First-principles data

formula; system; functional; remark; result
host Ga-O bond close to the interface of an amorphous Al2O3 film on amorphous In3GaZn2O8; 0.4 Å into the amorphous Al2O3 from interface 1, total charge 0, reaction: Ga-O + H2 → Ga-H + H-O; r²SCAN+rVV10 + transition-state theory with a kT/h prefactor; "one path at one site in one model; not checked against measurements"; "log10(k_forward [s⁻¹]), ZPE included, at 125 °C -4.8; log10(k_forward [s⁻¹]), ZPE included, at 400 °C 2.7"
adsorbed H2O on the Ru/Si-terminated (110) surface of CsCl-type RuSi; -; r²SCAN+rVV10//rev-vdW-DF2; the same calculation in rev-vdW-DF2 missed its lab check on binding energies; "adsorption free energy in the harmonic approximation at 200 °C and 10 Pa 0.49 eV; adsorption free energy in the harmonic approximation at 300 °C and 10 Pa 0.69 eV; adsorption free energy in the harmonic approximation at 400 °C and 10 Pa 0.90 eV"